Calculated properties

CoNi<sub>3</sub>Al<sub>4</sub> (Pmmm), nickel-site silver (site 1 of 2), dopant: Ag, 16.7%; DFT-r2SCAN; cell parameter a 2.928 Å; lattice parameter b 4.084 Å; unit-cell edge length c 8.161 Å; average distance from the impurity site to the 8 nearest atoms 2.567 Å; ΔV<sub>atom</sub>/V<sub>atom</sub> 5.150 %
HfZr2TaN4 (P3m1), neutral Hf vacancy, 32-atom cell, from the pure elements; DFT-HSE06 (remark: doubtful: it includes the strain energy of another functional's geometry); E<sub>form</sub> 2.44 eV
Ga<sub>4</sub>N<sub>3</sub>P (Pmn2<sub>1</sub>), neutral gallium vacancy (site 3 of 3), 32 atoms per supercell; DFT-PBEsol (remark: doubtful: the moment doesn't fit the electron count, so bands are partly filled on this k-mesh); computed widest band gap in the vicinity of the Fermi level 1.207 eV; computed HOMO-LUMO gap 0.000 eV
In<sub>2</sub>Al<sub>2</sub>PSb<sub>3</sub> (010) (Cm), 10.9-Å-thick slab; PET-MAD-S 1.6 (machine-learned potential); surface energy σ 0.56 J m⁻²